Within r2SCAN+U+rVV10, rubidium silver iron chloride (Rb2AgFeCl6) [Fm-3m, #225] is found to have a DOS effective mass m_d* of the conduction band of 2.1 m0, a 300 K effective density of conduction-band states N_C of 7.8e+19 per cm³, a separation between the lowest conduction band and the next one of the same spin of 0.16 eV, a valence-band hole effective mass of 0.68 m0, a density-of-states mass m_d* for holes of 1.5 m0 and an effective density of states for holes at T = 300 K of 4.8e+19 per cm³.
Within r2SCAN+rVV10, ordered Mg0.5Cd0.5Se [Cm, #8] is found to have a DOS effective mass m_d* of the conduction band of 0.17 m0, a 300 K effective density of conduction-band states N_C of 1.8e+18 per cm³, a ΔE to next CB of 1.47 eV, a valence-band hole effective mass of 0.94 m0, a density-of-states mass m_d* for holes of 1.5 m0 and an effective density of states for holes at T = 300 K of 4.8e+19 per cm³.
Within r2SCAN, Li2CdNpF8 [I-4] is found to have a DOS effective mass m_d* of the conduction band of 34 m0, a 300 K effective density of conduction-band states N_C of 4.9e+21 per cm³, a separation between the lowest conduction band and the next one of the same spin of 0.04 eV, an energy separation to the opposite-spin conduction band minimum of 1.01 eV, a density-of-states mass m_d* for holes of 29 m0 and an effective density of states for holes at T = 300 K of 4e+21 per cm³.
Within r2SCAN+rVV10, potassium neodymium erbium telluride (K2NdErTe4) [P2/m, #10] is found to have a DOS effective mass m_d* of the conduction band of 0.97 m0, a 300 K effective density of conduction-band states N_C of 2.4e+19 per cm³, a ΔE to next CB of 0.03 eV, a valence-band hole effective mass of 0.52 m0, a density-of-states mass m_d* for holes of 1.0 m0 and an effective density of states for holes at T = 300 K of 2.5e+19 per cm³.